Computed values

We ran PW6B95-D3(BJ)//ωB97X-D3(BJ) on a ligand-exchange intermediate for YCl3(g) + AlI3(g) → YCl2I(g) + AlClI2(g) (singlet state, old and new bonds both present) (remark: not checked against measurements) and found that its enthalpy relative to the separated reactants at 298 K is -169.0 kJ/mol.
When Al on Y's site next to Si on Y's site in cubic Y2O3 in Ia-3 (charge +1, on the Y site with 6 O at 2.28 Å and the Y site with 6 O at 2.25 to 2.33 Å, atom: Al with 5 O at 1.84 to 2.07 Å, part of the defect) is calculated with PBEsol ΔSCF on r2SCAN geometries (remark: such values missed their lab check, which had only other elements), the Al 2p XPS chemical shift vs. Al on the Y site (q = 0) is 0.14 eV.
We ran HSE06 on a complex of a substitutional boron atom and a substitutional tin atom in cubic diamond (carbon) (charge 0, spin 1/2, about C3v symmetry, nucleus: C with 3 C at 1.50 to 1.51 Å and 1 Sn at 1.89 Å, 3.16 Å from the atom with the most spin, mean of 3 alike) and found that its isotropic ¹³C hyperfine coupling constant is 5.15 MHz, its b(¹³C) (where A∥ = a + 2b) is 3.92 MHz, its net spin within the atom's Voronoi cell is 0.029 electrons, its s contribution to the site's PAW-sphere spin magnetisation is 0.001 electrons and its p-projected spin magnetization within the atom's PAW sphere is 0.018 electrons.
When a hafnium-for-magnesium substitution in rock salt magnesium oxide (charge +1, spin 1/2, about D4h symmetry, nucleus: Mg with 6 O at 2.08 to 2.14 Å, 3.02 Å from the atom with the most spin, mean of 4 alike) is calculated with HSE06 (remark: the isotropic part lacks core polarization), the smallest-magnitude principal value of the ²⁵Mg hyperfine tensor is 0.33 MHz, the ²⁵Mg principal hyperfine coupling constant of intermediate magnitude is 0.89 MHz and the largest-magnitude principal value of the ²⁵Mg hyperfine tensor is 0.90 MHz.